When Ca2ZrO4 [Cmc21, no. 36] is calculated with r2SCAN, the calculated density is 4.22 g cm⁻³, the formation energy with respect to competing phases is 47 meV atom⁻¹ and the atomisation energy per atom is 6.48 eV/atom. We ran r2SCAN on Be3SiO5 [P21, no. 4] and found that its shear modulus G is 100 GPa and its E is 240 GPa.